When O_i in tetragonal TiAlN2 (I41/amd, no. 141) (O on the N site with the host atom pushed off it, p(H2O) = p(H2) = 1 bar, assuming no compound formation) is calculated with DFT-r2SCAN (remark: not checked against measurements), the log₁₀ solubility of O (O/host atomic ratio) at 100 °C is -40.5, the log₁₀ solubility of O (O/host atomic ratio) at 400 °C is -23.4 and the log₁₀ solubility of O (O/host atomic ratio) at 800 °C is -15.3.

When polar orthorhombic (Pca21) ZrO2 with Ba on 3.12% of the cation sites and compensating vacancies on 1.56% of the O sites ((111) film at 0% biaxial strain, one quasi-random Zr31BaO63 cell, uniform polarization reversal with oxygen crossing the cation planes, through Pbcm) is calculated with DFT-r2SCAN (remark: the same calculation in r2SCAN+rVV10 missed its lab check; real films switch at far lower fields), the ideal coercive field from the steepest point of the switching energy profile, forward is 16.0 MV/cm and the intrinsic E_c from the steepest slope of the path (backward) is 14.8 MV/cm.

When Cu on Si's site in α-quartz SiO2 (P3221) (charge +1, spin 2, about C2 symmetry, nucleus: Cu with 4 O at 1.74 to 1.99 Å, part of the defect and with the most spin) is calculated with DFT-HSE06 (remark: transition-metal guests' couplings missed their lab check; a lower, rearranged state exists; the orbital term is left out, and may be large), the dipolar ⁶³Cu hyperfine coupling A_dip (A∥ = A_iso + 2A_dip) is 76.5 MHz.

We ran LAK on r2SCAN geometries on an In atom (bonded to 6 O; 3.88 Å from the defect) at an O vacancy (charge 0; the missing O was bonded to 1 In and 2 Ga; nearest metals Ga at 2.0 Å, In at 2.0 Å, Ga at 2.7 Å, Ga at 3.2 Å and In at 3.5 Å) in amorphous In-Ga oxide (In:Ga = 3:1) (remark: such values missed their lab check, which had only other elements; a learned potential made the glass; the sign means little, as η is near 1) and found that its ¹¹⁵In NQCC (C_Q) is -181 MHz.